Computed values

At the PBEsol level, ordered Pt2Ge0.5Si0.5 in P-6m2, no. 187 shows a density of 16.31 g/cm³, a mean distance to the nearest neighbour of 2.528 Å, a lattice constant a of 4.134 Å, a lattice constant c of 6.062 Å and a mean distance from the Pt site to its first shell of neighbours of 2.807 Å.

According to vdW-DF, CaZr4O8 in R-3m, no. 166 (at the lattice parameters of CaTi4O8) has a calculated band gap of 0.00 eV.

According to r2SCAN, Y2CdP2Br2 in R3m (+1.5% biaxial strain in the (0001) plane, other dimensions held) has a calculated smallest direct gap of 0.861 eV.

According to LAK, TaWSe4 in P-6m2, no. 187 has a density of states within about 0.2 eV of the Fermi level of 0.398 states/eV per atom.